Simulation summary

NbSn₃S₈, neutral Sn vacancy defect (site 2 of 2) in a sheet, supercell size: 36 atoms / HSE06 hybrid DFT / electronic DOS in a window of about ±0.4 eV centered on the Fermi energy 0.197 states/eV per atom
In₄GaAl₃N₈ in Cm, neutral Al vacancy defect (site 2 of 3), 32 atoms per supercell, pure elements as reference / SCAN+rVV10 (remark: doubtful: it includes the strain energy of another functional's geometry) / E_f 9.11 eV
FeSi-type PdAl / HSE06 hybrid DFT / electronic DOS in a window of about ±0.4 eV centered on the Fermi energy 0.231 states/eV per atom
SrCa₂Au₃(101) surface in P4/mmm, 6.9 Å thick film / HSE06 hybrid DFT (remark: doubtful: it includes the strain energy of another functional's geometry) / surface formation energy 0.69 J m⁻²